DFT results

* gas-phase dissociative electron attachment e⁻ + SiCpF2 → SiF2⁻ + Cp: CCSD(T)//ωB97X-D3(BJ) (remark: not checked against measurements) thermochemical threshold E$_{th}$(0 K) 0.77 eV
* SiMe3(NMe2) adsorbed on Si(100)-(2×1), with one Cl on each dimer atom, non-dissociative adsorption, θ = 0.85 nm⁻²: r2SCAN+rVV10 net atoms-in-molecules (Bader) charge on the adsorbate 0.04 e, adsorption-induced vacuum level shift -0.18 eV
* hydroxylated α-Al2O3(0001), with 15.3 bridging OH per nm², Al atom (in AlCl; bonded to Cl, and to 3 O of the surface) of the adsorbed product of the step O-H* + O-AlMeCl* → (O)2AlCl* + CH4 (earlier: AlMe2Cl monomer binds at O-H and loses Me as CH4), coverage 0.73 per nm²: r2SCAN on r2SCAN+rVV10 geometries (remark: the product may have lower forms) Bader atomic charge q(Al) in the electronic ground state 2.46 e, Al Bader charge (core-hole state, incl. hole charge) 2.88 e, change in adsorbate Bader electron population from the ground state to the core-hole state (overestimates electron transfer) 0.39
* single gas-phase pair of neutral Li and Lu atoms, most stable electronic state found within the spin-unrestricted approach: scalar-relativistic r2SCAN expectation value of the S² operator with the atoms 1.5 Å apart 2.09, expectation value of the S² operator with the atoms 1.6 Å apart 2.10, expectation value of the S² operator with the atoms 1.8 Å apart 2.13, expectation value of the S² operator with the atoms 2 Å apart 2.15, expectation value of the S² operator with the atoms 2.2 Å apart 2.17, expectation value of the S² operator with the atoms 2.4 Å apart 2.18
* gas-phase reaction HfCl3(NSi2H6) → HfCl3 + NSi2H6, NSi2H6: disilylamido: a collision-limit estimate on r2SCAN-D4//PBE0-D3(BJ) (remark: not checked against measurements) common logarithm of an upper bound on the high-pressure-limit rate constant in s⁻¹ at 200 °C -30.9, common logarithm of an upper bound on the high-pressure-limit rate constant in s⁻¹ at 300 °C -22.1, common logarithm of an upper bound on the high-pressure-limit rate constant in s⁻¹ at 400 °C -15.9
* ruthenium aluminide (Pm-3m, No. 221), point defect Mo$_{Al}$, rich limits from the elemental reference phases or the onset of spontaneous vacancy formation, neglecting secondary compound phases: DFT (r2SCAN) (remark: not checked against measurements) dissolution energy of Mo from bulk Mo (Ru-rich) -0.85 eV, dissolution energy of Mo from bulk Mo (Al-rich) 0.57 eV
* wurtzite aluminum nitride, point defect C$_{i}$, charge state -2, free-carrier scattering neglected, defect concentration 1 × 10²⁰ cm⁻³, directionally averaged: HSE06 (partly with r2SCAN force constants) + T-matrix and Boltzmann transport (remark: the same calculation in r2SCAN missed its lab check on dopants that give free carriers; the defect's scattering is probably a little low; from a small supercell, whose images affect the defect strongly) phonon thermal conductivity k$_{ph}$ at room temperature for a Casimir length of 20 nm 26.2 W/m·K, phonon thermal conductivity k$_{ph}$ at room temperature for a Casimir length of 100 nm 51.0 W/m·K, phonon thermal conductivity k$_{ph}$ at room temperature for a Casimir length of 1000 nm 83.6 W/m·K
* clean Si$_{0.75}$Ge$_{0.25}$(001)-(2×1) surface, pseudomorphically strained to Si (−1.0% strain), reaction BH3(g) → BH2* + H* (dissociative adsorption) at the two atoms of one dimer (bare Si and bare Si), in-plane supercell area 2.36 nm²: rev-vdW-DF2//r2SCAN+rVV10 (remark: not checked against measurements; one random arrangement of the alloy) ΔE$_{ads}$ before reaction (negative if bound) -1.92 eV, ΔE$_{rxn}$ from the separated reactants to the product -1.86 eV